Computed values

Within PBEsol+D3(BJ), an AuSn2Sb(11-20) slab in R3m (film thickness 4.1 Å) is found to have a work function of 4.59 eV.
Sr3GaO in Pm-3m was studied in DFT (PBEsol), where its bulk modulus equals 43 GPa.
The point defect N_O (site 1 of 3) in SnGa2O4 in Ama2 (substitution level 1/24) was studied in MACE-MPA-0 (machine-learned potential), where its substitution energy E_sub equals 3.70 eV.
Au4Ag2Li2Cd in C2/m was studied in optPBE-vdW, where its electronic density of states near the Fermi level (within about 0.4 eV) equals 0.264 states/eV per atom.
Within DFT (r2SCAN), the (10-10) surface of LaVN2 in P3121 (11.2 Å film) (remark: doubtful) is found to have a work function of 3.07 eV.
a Cd5Se2Te3(100) slab in Imm2 (film thickness 6.7 Å) was studied in DFT (PBEsol), where its E_vac − E_VBM equals 5.39 eV.
Within DFT (PBEsol), Ag substituting for Ti in TiAl2 in Cmmm (8.33% Ag) is found to have an electronic density of states near the Fermi level (within about 0.4 eV) of 0.494 states/eV per atom.
a body-centered cubic gold(311) slab (film thickness 12.2 Å) was studied in DFT (PBEsol), where its work function equals 5.35 eV. In experiments on Au (Fm-3m), the work function is 5.1 eV (approximate).
The neutral point defect V_Al in Ba2Au3Zn4Al in P-4m2 (40-atom cell, μi = μi(pure element)) was studied in DFT (r2SCAN), where its formation energy equals 0.79 eV.
Within DFT (r2SCAN), the point defect Nb_Hf (site 1 of 3) in Hf5Rh4Zn in P4/mmm (substitution level 1/20) is found to have an a of 3.322 Å, a c-axis lattice parameter of 15.62 Å, an average of the 14 shortest interatomic distances from the doping site of 3.010 Å and a change in cell volume per atom of -0.364 %.
The point defect Sr_La (next to 3 S and 3 Se) in La8AsSe4S3 in R-3m (substitution level 1/16) was studied in hybrid DFT (HSE06), where its substitution energy E_sub equals 0.27 eV.
Pb4Cd2Te5Se in C2/m was studied in hybrid DFT (HSE06), where its ΔHf equals -0.45 eV atom⁻¹.
a Zr4CrZn3(110) slab in P4/mmm (film thickness 11.6 Å) was studied in DFT (PBEsol), where its mean NN distance equals 2.763 Å, its film thickness t from the outermost nuclear positions equals 9.630 Å and its shortest interatomic distance equals 2.656 Å.
Within hybrid DFT (HSE06), the neutral point defect Ar_i in Ba6HfO8 in Fm-3m (30-atom simulation cell) is found to have a theoretical largest spacing between adjacent energy levels near the Fermi level of 3.805 eV and a theoretical gap between the highest occupied and lowest unoccupied levels of 3.805 eV.
Within DFT (PBEsol), the neutral point defect N_i in HfTi3C2 in P6_3/mmc (48-atom simulation cell) is found to have an electronic density of states near the Fermi level (within about 0.4 eV) of 0.570 states/eV per atom.
Within PET-OMat-S (machine-learned potential), Fe4Co4PtNi in Amm2 is found to have a bulk modulus of 146 GPa.
The point defect Zn_Ni in LaNi2Al5 in Immm (substitution level 1/8) was studied in DFT (r2SCAN), where its substitution energy E_sub equals 1.33 eV.
Within DFT (PBEsol), the point defect Zn_Au in Cs3Au2I in P4/mmm (x_Zn = 25%) (remark: doubtful) is found to have a theoretical largest spacing between adjacent energy levels near the Fermi level of 0.793 eV.
VMo2O8 in P-3m1 was studied in PBEsol+DMFT, where its maximum long-time d-shell magnetic moment in the paramagnetic phase equals 0.877 Bohr magnetons and its largest unscreened (instantaneous) d-shell local moment equals 1.537 Bohr magnetons.
A neutral C vacancy in monoclinic BaCO3 in P21/m (40-atom cell, from the pure elements) was studied in DFT (PBEsol), where its formation energy equals 6.46 eV.
The point defect Bi_Ti in L12 TiCo3 in Pm-3m (substitution level 1/8) was studied in DFT (r2SCAN) (remark: doubtful), where its a equals 3.619 Å, its average of the 12 shortest interatomic distances from the doping site equals 2.644 Å and its change in cell volume per atom equals 2.767 %.
The point defect Pb_Ga in Ga2Si2O7 in P2_1/c (substitution level 1/8) was studied in MACE-MPA-0 (machine-learned potential), where its substitution energy E_sub equals 3.11 eV.
a Ru2Pt3(10-11) slab in R-3m (film thickness 9.4 Å) was studied in optB88-vdW, where its work function equals 5.35 eV.
The neutral point defect V_B in Ti4BN2 in Cmcm (42-atom cell, μi = μi(pure element)) was studied in PET-MAD-S 1.6 (machine-learned potential), where its formation energy equals 2.02 eV.